SrLaCrRuO6 (P21) / r²SCAN / rigidity modulus: 73 GPa / E-modulus: 194 GPa
Mn6AlSi (P4/mmm) / r²SCAN / rigidity modulus: 88 GPa / E-modulus: 213 GPa
RaTe3 (P-42_1m) / r2SCAN+rVV10 / rigidity modulus: 19 GPa / E-modulus: 46 GPa
Nd3Tb3CrBiTe (P-6) / r²SCAN / rigidity modulus: 30 GPa / E-modulus: 76 GPa